First-principles data

- WO3 (Cmcm), neutral H interstitial, 32-atom cell: AM05 net μ$_{spin}$ per cell 1 Bohr magnetons, largest on-site spin moment 0.367 Bohr magnetons
- Ga$_5$InP$_5$Sb (P3m1), neutral P on the Ga site (site 4 of 5), 36-atom supercell: PBEsol+D3 (remark: doubtful) net μ$_{spin}$ per cell 0.279 Bohr magnetons, largest on-site spin moment 0.012 Bohr magnetons